First-principles data

With HSE06 on r2SCAN geometries, we obtain for Cu_Ga substitutional defect at a 30° Shockley partial with As core in GaAs (gallium arsenide) (F-43m, No. 216) (Burgers vector 1/6⟨112⟩, line along ⟨110⟩, glide plane (111), core structure: glide set, with its core atoms paired along the line, one defect per 16.0 Å of line) (remark: not checked against measurements) an equilibrium charge state q at the dislocation core for E_F = E_VBM + E_g/2 of -2 e, an equilibrium charge state q in the bulk for E_F = E_VBM + E_g/2 of -2 e, a charge transition level ε(0/-1) in the bulk, relative to the VBM of 0.12 eV and a charge transition level ε(-1/-2) in the bulk, relative to the VBM of 0.49 eV.